{"formula": "(101) surface of α-cristobalite SiO2 with a single-silanol density of 4.9 nm⁻²", "case": "Zr atom (in C4H13N2OZr; bonded to 2 N and O, and to 2 O of the surface) of the adsorbed product of the step O-Zr(NMe2)3* + H2O → O-Zr(NMe2)2(OH)* + HNMe2 (earlier: Zr(NMe2)4 binds at O-H and loses NMe2 as HNMe2), adsorbate coverage of 0.61 per nm²", "xc": "PBEsol ΔSCF on r2SCAN+rVV10 geometries", "remark": "not checked against measurements; the product may have lower forms; less sure for a transition metal in a compound", "core-level Zr 3d5/2 binding-energy shift (relative to Zr bonded to 4 N in gaseous Zr(NMe2)4) [eV]": 1.79}
{"formula": "amorphous InGaZnO4 slab with 5.2 H adatoms per nm² on its originally bare surface", "case": "reaction H(g) → H(surface), 1.16 nm² surface cell", "xc": "r2SCAN+rVV10", "remark": "not checked against measurements; a rebuilt layer, which a real surface needn't reach; one patch of a glass that a learned potential made", "mean reaction energy between zero coverage and this coverage [eV]": -2.96}